With r²SCAN+rVV10, we obtain for La7Co2In3 in Cmmm a volumetric mass density of 6.76 g/cm3, an energy relative to competing phases of 60 meV atom⁻¹, a cohesive energy of 4.27 eV/atom and a DOS at E_F of 0.70 per eV per atom.
With r²SCAN+rVV10, we obtain for ordered AgIn0.5Al0.5Se2 in I-4 a volumetric mass density of 5.39 g/cm3, an energy relative to competing phases of 1 meV atom⁻¹ and a cohesive energy of 3.54 eV/atom.